First-principles data

Within r2SCAN+rVV10, Rh₂InAl (P4/mmm) is found to have a bulk modulus of 196 GPa.
Ag₆(TeO₆)(O₂) (R-3) was studied in r²SCAN, where its bulk modulus equals 46 GPa.
PtSO4 (Im-3m) was studied in HSE06, where its calculated least direct gap equals 2.45 eV.
pyrochlore Er₂Pd₂O₇ was studied in HSE06 (remark: 4f levels left out), where its calculated band gap equals 2.7 eV.